According to rMS-RPBEl, Au2Cu (space group Cmmm) has a near-Fermi-level density of states (DOS, window half-width ≈ 0.4 eV) of 0.284 states/eV per atom.
At the TM level, iridium oxide (space group Pa-3) shows a near-Fermi-level density of states (DOS, window half-width ≈ 0.4 eV) of 0.630 states/eV per atom.
At the LDA+U level, Cs2Li4ReO6 (space group P-3m1) shows a near-Fermi-level density of states (DOS, window half-width ≈ 0.4 eV) of 0.395 states/eV per atom, a near-E_F spin polarization of 36.89 % and a max. atomic spin moment m_s of 0.379 μB.
At the DFT-LDA level, VTaS4 (space group C2/m) shows a near-Fermi-level density of states (DOS, window half-width ≈ 0.4 eV) of 0.635 states/eV per atom, a near-E_F spin polarization of -7.74 % and a max. atomic spin moment m_s of 0.780 μB.
According to r2SCAN+SOC, Pd8PtCa3 (space group R-3m) has a near-Fermi-level density of states (DOS, window half-width ≈ 0.4 eV) of 0.576 states/eV per atom.
According to r2SCAN meta-GGA, Al5Mn3 (space group Cmmm) (+1.5% biaxial strain parallel to (001)) has a near-Fermi-level density of states (DOS, window half-width ≈ 0.4 eV) of 0.378 states/eV per atom and a max. atomic spin moment m_s of 3.035 μB.
According to optB88-vdW, NbMo2Pt2Ge6 (space group Cm) has a near-Fermi-level density of states (DOS, window half-width ≈ 0.4 eV) of 0.556 states/eV per atom.
According to DFT (PBEsol), GaCu2AuTe4 (space group Fmm2) has a near-Fermi-level density of states (DOS, window half-width ≈ 0.4 eV) of 0.507 states/eV per atom.
According to r2SCAN meta-GGA, Cd3Hg4S3Se4 (space group R3m) (remark: doubtful) has a near-Fermi-level density of states (DOS, window half-width ≈ 0.4 eV) of 0.334 states/eV per atom.
According to DFT (PBEsol), Al8Fe4La (space group I4/mmm) (collinear AFM, moments changing sign from one (110) plane to the next) has a near-Fermi-level density of states (DOS, window half-width ≈ 0.4 eV) of 0.614 states/eV per atom, a max. atomic spin moment m_s of 1.461 μB and a total energy with respect to the ferromagnetically initialised solution of -1.46 meV per Fe atom.
At the HSE06 hybrid DFT level, NiCu3Ti12 (space group I4/mmm) shows a near-Fermi-level density of states (DOS, window half-width ≈ 0.4 eV) of 0.692 states/eV per atom.
At the DFT-LDA level, PdTiGe (space group Pnma) (+1% uniaxial strain parallel to [001]) (remark: doubtful: the average over energy may be far from the value at the Fermi level itself, and can even change the other way) shows a near-Fermi-level density of states (DOS, window half-width ≈ 0.4 eV) of 0.503 states/eV per atom.